According to HSE06+D3(BJ), ZrTaSnTe₆ (P3m1) has a formation enthalpy of -0.5 eV per atom. At the RS-DDH level, BaSrO4 (Cmmm) (-1% biaxial strain in the (100) plane) shows a theoretical energy band gap of 5.4 eV.